[PW6B95-D3(BJ)//ωB97X-D3(BJ)] gas-phase ligand-exchange reaction Pt(acac)2 + BCl₃ → Pt(acac)Cl + BCl₂OC(CH₃)(CHC(CH₃)(O)), acac: acetylacetonate (remark: not checked against measurements): Δ_rH(298 K) = 16.4 kJ/mol
[r²SCAN] cubic Si [Fd3̄m], substitutional Cd on the Si site at a perfect screw dislocation, Burgers vector 1/2⟨110⟩, line along ⟨110⟩, core structure: glide set, reconstructed with a double period, one defect per 15.4 Å of line (remark: this method missed its lab check): binding energy to the dislocation (positive = attractive) at a Fermi level 0.21 eV above the VBM = 1.38 eV, binding energy to the dislocation (positive = attractive) at a Fermi level 0.57 eV above the VBM = 1.13 eV
[RPBE//rev-vdW-DF2] reaction MoOCl₄* + SiI₃* → MoOCl₃* + SiClI₃* on tetragonal MoSi₂(110) with a mixed Mo/Si termination (remark: this method puts whole depositions too far uphill): reaction energy with each species adsorbed separately = -0.13 eV
[rev-vdW-DF2] Langmuir–Hinshelwood step Si₃H₈* + I* → SiH₃SiH₂SiH₂* + HI* on I-precovered (5.2 I per nm²), Si-terminated NbSi₂(101̄2), A = 1.53 nm² (remark: not checked against measurements; an adsorbed state may be short-lived; the layer rearranges into a higher form than its reference, and a lower one may exist): reaction energy with each species adsorbed separately = 0.50 eV
[r2SCAN with a full core hole] amorphous In-Ga-Zn oxide (In:Ga:Zn = 1:4:1), O atom (neighbours Ga at 1.80 Å (which has 4 O), Ga at 1.85 Å (4 O), Ga at 1.93 Å (5 O)), defect-free, quenched sample 7, 1 eV broadening, energy scale calibrated to ZnO's measured peak (remark: not checked against measurements; a learned potential made the glass): σ_peak (O K-edge absorption, 1st of 2 peaks) = 1.36 Mb, O K-edge absorption cross section at the 2nd of 2 peaks = 0.49 Mb
[r2SCAN+rVV10] α-cristobalite SiO2(101) with 4.9 single silanols per nm², band of the O-H stretch of weakly hydrogen-bonded OH bonded to Hf and Si (one mode per cell) at the reacting site after the step Ta-O-H* + HfCl4 → Ta-O-HfCl3* + HCl (earlier: TaCl5 binds at O-H and loses Cl as HCl, then H2O replaces the grafted group's Cl with OH, releasing HCl (four times)), 1.6 nm² cell (remark: such values missed their lab check in r2SCAN+rVV10; the product may have lower forms; rough for a hydrogen-bonded group): Morse-estimated fundamental ν_01 = 3362 cm-1
[RPBE//r2SCAN+rVV10] uncovered (101̄0) face of ZnO in the wurtzite structure, reaction GaMe3 → GaMe2* + Me* (dissociative adsorption), surface supercell of 1.34 nm² (remark: r2SCAN+rVV10 missed its lab check on barriers; a lower path may exist): E_a (relative to the adsorbed state) = 0.55 eV, ΔE_TS with reactants at infinite separation as reference = 0.06 eV, reverse activation energy = 0.52 eV
[HISS] 3C-SiC [F-43m], Ir on Si's site, net spin 0 μB at charge +1 and 1 μB at charge 0 (remark: such values missed their lab check): vertical transition energy for radiative electron capture, initial charge state +1 = 0.31 eV, vertical excitation energy from the defect level to the CBM, initial charge state 0 = 0.97 eV, vertical photoluminescence energy for hole capture at charge 0 = 1.78 eV, optical ionization energy (vertical) for hole detrapping from charge +1 = 2.45 eV